Simulation summary

Compound & Space group & Case & Method & Remark & Result \\
\hline
Si(100)-(2×1), with one Cl on each dimer atom & - & (dimethylamino)trimethylsilane adsorbed, 1.18 nm² cell & transition-state theory on optB88-vdW//r2SCAN+rVV10 & not checked against measurements & log10(k$_{des}$/s⁻¹) for molecular desorption at 150 °C 10.7; log10(k$_{des}$/s⁻¹) for molecular desorption at 250 °C 11.9; log10(k$_{des}$/s⁻¹) for molecular desorption at 350 °C 12.7 \\
amorphous InGaZnO$_{4}$ with a low mass density of 5.53 g cm⁻³ & - & Ga atom (bonded to 4 O; 3.55 Å from the defect) at interstitial H (charge -1; as H on metal; nearest metals In at 1.8 Å, In at 2.1 Å, Zn at 2.9 Å, In at 3.4 Å and In at 3.5 Å) & r2SCAN & not checked against measurements; a learned potential made the glass; usually not the lowest form at this charge; without the cell's charged background, about 0.2 eV higher per unit of positive charge; with the core hole its sign may differ & initial-state gallium 1s core-electron binding energy minus its mean value in the film without defects -0.44 eV; Ga 1s binding energy shift in the initial-state approximation, relative to the same atom without the defect -0.07 eV \\
S substituting for Al at the RuAl(110)/Ta-terminated WC-type TaN(0001) coincidence interface & - & preferred site, area per solute 1.51 nm², surface cell ratio 6:10, relative rotation 24.7°, residual TaN strain 1.6% / -0.5% & r2SCAN & an idealized interface, with no sites tried inside the TaN & minimum S-Ru distance from the solute 2.25 Å; minimum S-Ta distance from the solute 2.47 Å; minimum S-Al distance from the solute 2.83 Å; q$_{Bader}$ of the S solute -0.77 e; V$_{Vor}$(S solute) 12.7 Å³ \\
β-ZrF4(100) & - & reaction Zr* + 4 F* + 3 Sn(acac)2(g) → Zr vacancy + ZrF(acac)3(g) + 3 SnF(acac)(g) at a top Zr atom (originally bonded to 6 F), 1.54 nm² cell & rev-vdW-DF2//r2SCAN+rVV10 & r2SCAN+rVV10 missed its lab check on which materials etch & ΔE$_{rxn}$ per atom removed (overall reaction) 1.87 eV \\
CNH$_{2}$ adsorbed on the Al/Ni termination of NiAl(110) & - & - & r2SCAN+rVV10//rev-vdW-DF2 & the same calculation in rev-vdW-DF2 missed its lab check & energy of formation from CH$_{4}$(g), NH$_{3}$(g) and H$_{2}$(g) 1.99 eV \\
one Nb atom on free-standing monolayer 1T-PtSe2 with one Se vacancy in the upper face & - & - & r2SCAN+rVV10 & this method missed its lab check & transition-state energy for penetration relative to the free atom -3.19 eV; saddle-point energy for Nb permeation through the sheet, relative to bulk Nb 3.57 eV \\
amorphous HfO$_{2}$ with 6.7 OH per 100 Å² of surface & - & reaction [C4H10O3P]H* + HfI4 → [C4H10O3P]HfI3* + HI at a full inhibitor layer of butylphosphonic acid (bound by BuPO3H2 + OH* → PC4H10O3* + H2O; 3.3 per nm²), surface cell area 1.19 nm², p = 10 Pa & transition-state theory on rev-vdW-DF2//r2SCAN+rVV10 & not checked against measurements; from a constrained structure, not a true saddle; one patch of a glass that a learned potential made; the top may be a constrained point on the way into the layer; with estimated vibrations & log10 of the net rate per site in s⁻¹ at 150 °C, ignoring competing reactions -1.2; log10 of the net rate per site in s⁻¹ at 250 °C, ignoring competing reactions -1.3; log10 of the net rate per site in s⁻¹ at 350 °C, ignoring competing reactions -1.4 \\
hydrogen-covered germanium (001)-2×1 surface with its in-plane lattice parameter changed by +1.5% & - & reaction H* + H* → H2(g) (recombinative desorption) with one atom from each of two neighbouring top atoms that aren't dimerised (GeH-H and GeH-H), surface cell area 2.64 nm² & transition-state theory on rev-vdW-DF2//r2SCAN+rVV10 & r2SCAN+rVV10 missed its lab check on barriers; a lower path may exist & base-10 logarithm of the barrier-crossing rate constant in s⁻¹ at 300 °C -0.1; base-10 logarithm of the barrier-crossing rate constant in s⁻¹ at 400 °C 2.2; base-10 logarithm of the barrier-crossing rate constant in s⁻¹ at 500 °C 4.0 \\
Cl replacing Ru at the coincidence heterointerface of RuAl(110) and the Ti-terminated (111) face of TiN & - & preferred site, area per solute 1.64 nm², surface cell ratio 13:21, relative rotation 11.3°, residual TiN strain 1.7% / -1.2% & r2SCAN & an idealized interface, with no sites tried inside the TiN & minimum Cl-Ti distance from the solute 2.39 Å; minimum Cl-Ru distance from the solute 2.56 Å; minimum Cl-Al distance from the solute 2.59 Å; minimum Cl-N distance from the solute 3.23 Å; q$_{Bader}$ of the Cl solute -1.02 e; μ$_{Hirshfeld}$(Cl solute) 0.00 μB \\
fcc Rh(111) / 7 atomic planes of Ta-terminated WC-type TaN(0001) / fcc Rh(111) junction & - & lowest layer named first, shared in-plane supercell holding 16:13:16 surface cells, peak strain 1%, angle between close-packed rows across the lower interface 14°, across the upper 14°, metal on the two sides in twinned orientations & LAK + Landauer transport & the same calculation in r2SCAN missed its lab check on sharp joins of pure metals; an idealized interface; tunneling, so only an order of magnitude & resistance–area product (RA) 49.7 fΩ m²; mean reflection coefficient for electrons 99.1 %; specific Landauer conductance (per unit area) 0.01994 ×10¹⁵ S/m² \\
Ru(0001), with a quarter layer of O in hcp hollows (2×2) & - & O atom (in O2Ru; bonded to Ru, and to Ru of the surface) of reacted RuO4 (split into O2Ru (on Ru) and 2 × O (on Ru)), coverage 0.99 per nm² & r2SCAN on r2SCAN+rVV10 geometries & other products may be lower & ground-state Bader charge of O -0.78 e; atoms-in-molecules (AIM) charge on O with the core vacancy present and its charge counted -0.60 e; Bader electrons gained by the adsorbate upon core-hole creation (overestimates the charge transfer) 0.87 \\
amorphous indium gallium zinc oxide with an atomic ratio of In:Ga:Zn = 2:1:3 & - & O atom (bonded to 2 Ga and 2 Zn at 1.84 to 2.08 Å), quenched, defect-free, sample ID 1 & LAK on r2SCAN geometries & such values missed their lab check; a learned potential made the glass & C_Q (e²qQ/h) of ¹⁷O 1.87 MHz \\
the second transition state in the aqueous cleavage of the Si-N bond of SiF3-NHSiH3 (a cluster model of silicon nitride) by NH3 & - & 3 further explicit waters, etchant at 1 mol/L, associative path; at this point: H transfer & ωB97M-V/SMD//B3LYP-D4 & - & Si-N Wiberg bond order (bond to the leaving group) 0.59; IAO atomic charge at the Si centre 1.98 e; IAO atomic charge on the departing N atom -1.05 e \\
N(CH$_{3}$)$_{2}$ on a C54 TiSi$_{2}$(131) surface terminated by both Si and Ti atoms (indexed with a < b < c) & - & - & rev-vdW-DF2 & - & net Bader charge of the adsorbate -0.44 e; work-function difference between the surface with and without the adsorbate, one adsorbate per 1.11 nm² -0.20 eV; highest harmonic vibrational frequency of the adsorbate 3010 cm-1 \\
substitutional Cl at the Al site 2.7 Å below the Al-terminated γ-TiAl(110) surface & - & indices with respect to the four-atom unit cell, Cl leaves the site during geometry optimization & r2SCAN+rVV10 on rescaled rev-vdW-DF2 geometries & the same calculation in rev-vdW-DF2 missed its lab check on pure metals; the slab may have a lower magnetic state & substitutional formation energy E$_{f}$ (μ_Cl from gaseous HCl minus 1/2 H$_{2}$, μ_Al from bulk solid Al) 2.62 eV; E$_{segr}$ from a like site at 5.5 Å depth to this site (negative if exothermic) -0.05 eV \\
the aqueous conversion of [Ni(C3H6NO3)(H2O)4]⁺ (octahedral, triplet, ligand bound by 1 amine N and 1 carboxyl O, protonated at alcohol O) to [Ni(C3H6NO3)(H2O)3]⁺ (octahedral, triplet, ligand bound by 1 alcohol OH, 1 amine N and 1 carboxyl O, protonated at coordinated alcohol O) & - & balanced by liquid water; ligand, in any protonation state: L-serinate & ωB97M-V/SMD//B3LYP-D4 with no outer waters & not checked against measurements & standard Gibbs energy change (ΔG°, 25 °C) -2.5 kJ/mol \\
gaseous MoOBr2 & - & name: dibromooxomolybdenum & ωB97M-V//ωB97X-D3(BJ) & - & GS spin multiplicity 3 \\
water-induced Sc–N bond scission in aqueous Sc(OH)$_{2}$(H$_{2}$O)-NHSc(OH)$_{2}$(H$_{2}$O) (a molecular model of ScN) & - & +3 explicit H2O, pure H2O, hydrolysis & r2SCAN-D4/SMD//B3LYP-D4 & this method missed its lab check; the metal has fewer neighbors than in many solids, so may react far more easily than its film; the metal may hold too few waters; ωB97M-V's barriers on metals are below measured ones; forms with a further bridge, which can be much lower, were left out & activation free energy at 25 °C (largest rise from the reactants or any earlier minimum) 44.0 kJ/mol; lg(k/s⁻¹) per bond from Eyring theory in pure H2O at 25 °C 5.1 \\
cyclo[CH(Si)CHCHCHCH] in the adsorbed state on the (210) facet of TiSi terminated by silicon (Miller indices for b < c < a) & - & - & r2SCAN+rVV10//rev-vdW-DF2 & the same calculation in rev-vdW-DF2 missed its lab check & energy of formation from SiH$_{4}$(g), CH$_{4}$(g) and H$_{2}$(g) 6.13 eV \\
β-Ga$_{2}$O$_{3}$ & - & tellurium dopant on an oxygen site, O site with 3 Ga ligands, mean bond length 1.91 Å, net spin moment 0 μB when the charge is +2 and 1 μB when it is +1 & HISS & a lower electronic state was found; one charge is never the lowest (negative U); such values missed their lab check & ΔE$_{rel}$ at q = +2, initial geometry q = +1 2.12 eV; ΔE$_{rel}$ at q = +1, initial geometry q = +2 2.02 eV \\
clean W(100) & - & one impact of a neutral 8 eV He atom, incidence along the surface normal, impact parameters of 1.81 Å and 1.89 Å with respect to two first-layer W atoms, surface temperature 0 K, depth counted downward from the top host atom & r2SCAN molecular dynamics & one trajectory, not a mean & E$_{kin}$ of the slab at 26.5 fs 0.23 eV; E$_{kin}$ of the slab at 33.8 fs 0.58 eV; E$_{kin}$ of the slab at 45.9 fs 1.12 eV; E$_{kin}$ of the slab at 55.9 fs 1.01 eV; E$_{kin}$ of the slab at 60 fs 0.86 eV; E$_{kin}$ of the slab at 67.7 fs 0.57 eV \\
coherent, periodic (001) multilayer of perovskite-phase SrTiO$_{3}$ and BaTiO$_{3}$ & - & 3 and 1 cation planes in turn, stress-free, space group Cm, pseudocubic axes a ≤ b & r2SCAN+rVV10 & not checked against measurements; the cell is polar, so this may be a frozen ferroelectric's response; its symmetry isn't settled; omits the quantum motion that keeps real SrTiO3 non-polar & ionic contribution to the polarization based on formal charges 14.6 μC/cm2 \\
gas-phase dissociative ionization e⁻ + SbMe → Sb + CH3⁺ + 2 e⁻ & - & - & ωB97M-V//ωB97X-D3(BJ) & not checked against measurements & thermodynamic energy threshold E$_{thr}$ at 0 K 11.86 eV \\
AlN & P63mc & ordered alloy with Y on 1 of 2 Al sites, wurtzite structure, neutral AlYN2 cell of symmetry P3m1, Y fills whole (0001) planes, in tension along [0001], other stresses relaxed & RPBE & - & true tensile stress at 15% strain 21.2 GPa; true tensile stress at 17.5% strain 21.7 GPa; true tensile stress at 20% strain 21.1 GPa \\